First-principles data

r2SCAN+rVV10 predicts that Bi2HgBa2 [#36] has an absorption of a small sphere in water (400 to 700 nm) of 13 μm²/μm³ and an absorption of a small sphere in water (700 to 1350 nm) of 2.4 μm²/μm³.

r2SCAN meta-GGA predicts that ZnPt2Y [#62] has a permittivity at 633 nm (ε1) of 4.2 and a permittivity at 633 nm (ε2) of 21.

r2SCAN meta-GGA gives AuAg2La6 [#164] a shear modulus of 15.8 GPa, a Young's modulus of 42.4 GPa, a Poisson ratio of 0.34, a density of 7.55 g/cm³, a hydrostatic bulk modulus of 44.2 GPa and a universal anisotropy index of 0.30.

r2SCAN+rVV10 gives Sr2SnN [Cmcm] a volume of 25.2 Å³/atom.